First-principles data

crystal	space group	method	lowest optical phonon at the zone centre (negative if imaginary) [cm⁻¹]
Ca$_{2}$HfIr$_{3}$	P6$_{3}$/mmc	PET-OMat-S (machine-learned potential)	63.62
MgHfCuZn	F-43m	DFT (PBEsol)	128.6
Ti$_{6}$Ga$_{2}$O	Fm-3m	DFT (PBEsol)	151.3
CoNiCuAl2	P3m1	PET-OMat-S (machine-learned potential)	136.0